First-principles data

- CaY2HfP4 (space group #10), neutral yttrium vacancy (V_Y) (site 2 of 2), 32-atom simulation cell, with respect to the elemental phases: rev-vdW-DF2 (remark: doubtful: it includes the strain energy of another functional's geometry) defect formation enthalpy ΔHf 7.15 eV
- Ti5Se4 (space group #87), tin replacing titanium (Sn_Ti) (7-fold site), substitution level 1/15: r²SCAN c-axis length 3.529 Å, mean distance between the dopant and its 7 nearest neighbours 2.853 Å, change in cell volume per atom 2.718 %
- Sr3Al2O6 (space group #139), sulfur replacing oxygen (S_O) (next to 2 Al), substitution level 1/24: HSE calculated largest energy gap near the Fermi level 2.888 eV, calculated E_gap (HOMO-LUMO) 2.888 eV; vs observed: undoped Sr3Al2O6 (Pa-3): band gap = 6.3 eV
- Sr2Pd3Au3Ga2 (space group C2/m): v2-sregTM reflectance at 589 nm 63.12 %, refractive index at 589 nm 1.801, refractive index at 193 nm 1.322, imaginary part of the refractive index at 193 nm 1.270
- TiNi2Si6 (space group #12): mBEEF density of states within about 0.4 eV of the Fermi energy 0.388 states/eV per atom
- Zr5In3, slab cut parallel to the (110) plane, t_film ≈ 8 Å, surface ∥ parent {101}_tet, Al replacing the outermost In: HSE calculated E_gap 0.00 eV
- PbSnSSe (space group #11), neutral lead interstitial (Pb_i), supercell of 32 atoms: LDA calculated E_gap (HOMO-LUMO) 0.037 eV
- Cu3AgBi2O8 (space group #2): HSE highest spin moment of any atom 0.681 μ_B
- In7N6As (space group #1), neutral indium vacancy (V_In) (site 1 of 7), 28-atom simulation cell, with respect to the elemental phases: GGA-PBEsol defect formation enthalpy ΔHf 1.32 eV
- SrYAgSe3(010) slab (space group #11), d_slab = 8.2 Å: HSE calculated direct band gap 2.615 eV
- MgY2S3 (space group #164): GGA-PBEsol C44 65.13 GPa, Hill-averaged Poisson ratio 0.272, aggregate compressional wave velocity VP 6.043 km s⁻¹, vt (polycrystal) 3.381 km s⁻¹, elastic-constant Debye temperature TD 416.1 K
- AlBNP(11-20) slab (space group #156), d_slab = 4.7 Å: WC (remark: doubtful: it includes the strain energy of another functional's geometry) specific surface energy 1.51 J/m2
- MnFeAl2 (space group I-4m2), (100) surface, 3.6 Å film: LDA density of states within about 0.2 eV of the Fermi energy 0.594 states/eV per atom, spin polarization near the Fermi level 33.92 %, highest spin moment of any atom 2.355 μ_B
- Rb2HOBr (space group P21/m), (100) surface, 13.1 Å film: HSE calculated E_gap 4.48 eV
- Pt3PdNi4 (space group #99): GGA-PBEsol a 2.682 Å, c-axis length 14.21 Å, ρ 15.05 g/cc, average nearest-neighbour interatomic distance 2.551 Å, shortest interatomic distance 2.416 Å
- Zn2Lu2AlGaSe2Te6 (space group P1): HSE mixing enthalpy with respect to P1 ZnLuAlSeTe3 and P1 ZnLuGaSeTe3 0.016 meV/atom
- In2S3 (space group #44): HISS calculated direct band gap 2.438 eV; vs observed: In2S3 (β, I41/amd): smallest direct gap = 2.0 eV (300 K, optical)
- Sn3GeSe4 (space group #36): GW (G₀W₀@HSE06) calculated E_gap 1.17 eV
- In6P5As (space group #6), neutral phosphorus vacancy (V_P) (site 5 of 5), 24-atom simulation cell, with respect to the elemental phases: HSE (remark: doubtful: it includes the strain energy of another functional's geometry) defect formation enthalpy ΔHf 2.82 eV
- Ga2AlN2As (space group #156), silicon replacing aluminum (Si_Al) (3-fold site), substitution level 1/6: PET-MAD-S 1.6 (machine-learned potential) energy of substitution 2.63 eV
- Hf2Cu2Ga(100) slab (space group #127), d_slab = 13.0 Å: r²SCAN work function Φ 3.56 eV
- Ti6FeIn2 (space group #189), neutral iron-on-indium antisite (Fe_In), supercell of 27 atoms: r²SCAN density of states within about 0.4 eV of the Fermi energy 1.147 states/eV per atom
- Co3PtNi2 (space group P3m1): PET-OMat-S (machine-learned potential) ΔHf 0.04 eV/atom
- Hf2MoTi2S5Se5 (space group #8): r²SCAN+rVV10 ρ 5.565 g/cc, average nearest-neighbour interatomic distance 2.493 Å, a 13.60 Å, lattice constant b 3.536 Å, c-axis length 13.70 Å, β (conventional cell) 90.95 degrees
- YCoRuGe2 (space group #119): WC density of states within about 0.4 eV of the Fermi energy 0.503 states/eV per atom
- ZrTi6Ge4 (space group C2/m): r²SCAN density of states within about 0.4 eV of the Fermi energy 0.902 states/eV per atom
- LaAg8Cu4 (space group #12), palladium replacing silver (Pd_Ag) (14-fold site), substitution level 1/16: GGA-PBEsol density of states within about 0.4 eV of the Fermi energy 0.345 states/eV per atom
- Ti2PdSi2 (space group C2/m), neutral Ti vacancy (site 1 of 2), 30-atom cell, from the pure elements: HSE (remark: doubtful: it includes the strain energy of another functional's geometry) defect formation enthalpy ΔHf 2.85 eV
- Ca2Au4AgGa3 (space group #115), aluminum replacing gallium (Al_Ga) (8-fold site), doped with 16.7% aluminum: HSE density of states within about 0.4 eV of the Fermi energy 0.361 states/eV per atom
- Se2S (space group #4): r²SCAN+D3(BJ) a 4.111 Å, lattice constant b 8.281 Å, c-axis length 4.760 Å
- NbS2F2 (space group #2), 2D sheet, 1 monolayer: PET-MAD-S 1.6+D3(BJ) (machine-learned potential) ΔHf -2.06 eV/atom
- Sr2SiO4 (space group Fddd), (010) surface, 5.1 Å film: r²SCAN+D3(BJ)-ATM specific surface energy 0.82 J/m2